Simulation summary

trigonal VTi4Si3 (P-31m, no. 162), (0001) surface plane, slab: large
functional: BEEF-vdW, on RPBE's structures
adsorption energy of H by BEEF-vdW: -1.29 eV
adsorption energy of S by BEEF-vdW: -3.22 eV
adsorption energy of H less that of S by BEEF-vdW: 1.93 eV

Ag5Au4 (I4/mmm), (301) surface
functional: BEEF-vdW, on RPBE's structures
adsorption energy of H by BEEF-vdW: 0.33 eV
adsorption energy of OOH by BEEF-vdW: 3.84 eV
adsorption energy of H less that of OOH by BEEF-vdW: -3.51 eV

B20 NiSi (P213), (201) surface
functional: BEEF-vdW, on RPBE's structures
adsorption energy of H by BEEF-vdW: -0.03 eV
adsorption energy of CO by BEEF-vdW: -0.81 eV
adsorption energy of H less that of CO by BEEF-vdW: 0.78 eV

A15 PtNb3, (211) surface plane
functional: BEEF-vdW, on RPBE's structures
adsorption energy of H by BEEF-vdW: -0.93 eV

hexagonal Ga3Ta5B (P63/mcm, no. 193), (10-10) surface plane
functional: BEEF-vdW, on RPBE's structures
adsorption energy of H by BEEF-vdW: -0.76 eV

tetragonal CdPt8 (I4/mmm, no. 139), (301) surface plane
functional: BEEF-vdW, on RPBE's structures
adsorption energy of H by BEEF-vdW: -0.28 eV
adsorption energy of S by BEEF-vdW: -1.75 eV
adsorption energy of H less that of S by BEEF-vdW: 1.46 eV

L21 InZrAu2, (110) surface plane
functional: BEEF-vdW, on RPBE's structures
adsorption energy of H by BEEF-vdW: 0.12 eV
adsorption energy of CO by BEEF-vdW: -1.26 eV
adsorption energy of H less that of CO by BEEF-vdW: 1.38 eV

orthorhombic Pd3Sr2P3 (Immm, no. 71), (116) surface plane
functional: BEEF-vdW, on RPBE's structures
adsorption energy of H by BEEF-vdW: -0.22 eV
adsorption energy of S by BEEF-vdW: -1.13 eV
adsorption energy of H less that of S by BEEF-vdW: 0.92 eV

orthorhombic Zr3CAs (Cmcm, no. 63), (010) surface plane, slab: large
functional: BEEF-vdW, on RPBE's structures
adsorption energy of H by BEEF-vdW: -0.96 eV

Ti2SiC MAX phase, (10-10) surface plane, slab: large
functional: BEEF-vdW, on RPBE's structures
adsorption energy of H by BEEF-vdW: 0.00 eV

Pd (Fm-3m), (111) surface
functional: BEEF-vdW, on RPBE's structures
adsorption energy of H by BEEF-vdW: -0.39 eV
adsorption energy of S by BEEF-vdW: -1.49 eV
adsorption energy of H less that of S by BEEF-vdW: 1.09 eV

monoclinic Ta5HfC5 (Cm, no. 8), (131) surface plane, slab: large
functional: BEEF-vdW, on RPBE's structures
adsorption energy of H by BEEF-vdW: -0.30 eV

monoclinic GaFeMn4 (C2/m, no. 12), (001) surface plane
functional: BEEF-vdW, on RPBE's structures
remark: relaxed again to a c axis 8% shorter than its try's
adsorption energy of H by BEEF-vdW: -0.30 eV
adsorption energy of CH3 by BEEF-vdW: 0.57 eV
adsorption energy of H less that of CH3 by BEEF-vdW: -0.86 eV

tetragonal Ni2SrAs2 (I4/mmm, no. 139), (103) surface plane
functional: BEEF-vdW, on RPBE's structures
adsorption energy of H by BEEF-vdW: 0.37 eV
adsorption energy of S by BEEF-vdW: -1.04 eV
adsorption energy of H less that of S by BEEF-vdW: 1.41 eV

orthorhombic CuZrHfSi4 (Cmcm, no. 63), (061) surface plane
functional: BEEF-vdW, on RPBE's structures
adsorption energy of H by BEEF-vdW: -0.53 eV

rhombohedral InAg4Mg3 (R-3m, no. 166), (01-18) surface plane, slab: large
functional: BEEF-vdW, on RPBE's structures
adsorption energy of H by BEEF-vdW: 0.16 eV
adsorption energy of CO by BEEF-vdW: -0.36 eV
adsorption energy of H less that of CO by BEEF-vdW: 0.52 eV

Nb4SiC2 (Cmcm), (130) surface
functional: BEEF-vdW, on RPBE's structures
adsorption energy of H by BEEF-vdW: -1.05 eV

orthorhombic Ti4HfN6 (Cmcm, no. 63), (130) surface plane
functional: BEEF-vdW, on RPBE's structures
adsorption energy of H by BEEF-vdW: -0.62 eV

Nb3Te4 (P63/m), (10-10) surface
functional: BEEF-vdW, on RPBE's structures
adsorption energy of H by BEEF-vdW: -0.86 eV
adsorption energy of OH by BEEF-vdW: -2.21 eV
adsorption energy of H less that of OH by BEEF-vdW: 1.36 eV

orthorhombic MoTiZr (Imma, no. 74), (011) surface plane
functional: BEEF-vdW, on RPBE's structures
adsorption energy of H by BEEF-vdW: -0.96 eV

monoclinic Ti4CO5 (C2, no. 5), (100) surface plane, slab: large
functional: BEEF-vdW, on RPBE's structures
adsorption energy of H by BEEF-vdW: 0.21 eV

CrAu4 (I4/m), (121) surface
functional: BEEF-vdW, on RPBE's structures
adsorption energy of H by BEEF-vdW: 0.63 eV
adsorption energy of N by BEEF-vdW: 0.61 eV
adsorption energy of H less that of N by BEEF-vdW: 0.02 eV

hexagonal Mo2Ge2C (P63/mmc, no. 194), (0001) surface plane, slab: large
functional: BEEF-vdW, on RPBE's structures
adsorption energy of H by BEEF-vdW: -0.17 eV
adsorption energy of N by BEEF-vdW: 0.05 eV
adsorption energy of H less that of N by BEEF-vdW: -0.22 eV

ZrBeB (P-6m2), (10-11) surface
functional: BEEF-vdW, on RPBE's structures
adsorption energy of H by BEEF-vdW: -1.25 eV
adsorption energy of CO by BEEF-vdW: -2.05 eV
adsorption energy of H less that of CO by BEEF-vdW: 0.80 eV

Fe7Co4Ga (Cmmm), (100) surface, slab: large
functional: BEEF-vdW, on RPBE's structures
adsorption energy of H by BEEF-vdW: -0.52 eV
adsorption energy of Cl by BEEF-vdW: -1.62 eV
adsorption energy of H less that of Cl by BEEF-vdW: 1.09 eV

cubic CoV (Pm-3m, no. 221), (110) surface plane
functional: BEEF-vdW, on RPBE's structures
adsorption energy of H by BEEF-vdW: -0.56 eV

LiPd3 (Pm-3m), (111) surface
functional: BEEF-vdW, on RPBE's structures
adsorption energy of H by BEEF-vdW: -0.33 eV
adsorption energy of S by BEEF-vdW: -1.60 eV
adsorption energy of H less that of S by BEEF-vdW: 1.27 eV

rhombohedral Ti5Ga2N3 (R-3m, no. 166), (01-12) surface plane
functional: BEEF-vdW, on RPBE's structures
adsorption energy of H by BEEF-vdW: -0.43 eV

cubic Zn2Ti3N (P4132, no. 213), (111) surface plane
functional: BEEF-vdW, on RPBE's structures
adsorption energy of H by BEEF-vdW: -1.06 eV

cubic Pt4BaGe12 (Im-3, no. 204), (100) surface plane, slab: large
functional: BEEF-vdW, on RPBE's structures
adsorption energy of H by BEEF-vdW: -0.03 eV
adsorption energy of CO by BEEF-vdW: -0.80 eV
adsorption energy of H less that of CO by BEEF-vdW: 0.77 eV

Mo6Ni7 (R-3m), (0001) surface
functional: BEEF-vdW, on RPBE's structures
adsorption energy of H by BEEF-vdW: -0.65 eV
adsorption energy of Cl by BEEF-vdW: -2.00 eV
adsorption energy of H less that of Cl by BEEF-vdW: 1.36 eV

orthorhombic Pd3Te2 (Cmcm, no. 63), (110) surface plane
functional: BEEF-vdW, on RPBE's structures
adsorption energy of H by BEEF-vdW: 0.09 eV
adsorption energy of S by BEEF-vdW: -0.50 eV
adsorption energy of H less that of S by BEEF-vdW: 0.59 eV